Computed values

interstitial H at the Σ3 (112)[1-10] symmetric tilt grain boundary in L12 Al3Sc, solute coverage 0.61 atoms/nm²; PBEsol (remark: not checked against measurements); minimum E_seg with respect to an equivalent bulk Al3Sc site (negative if bound) -0.69 eV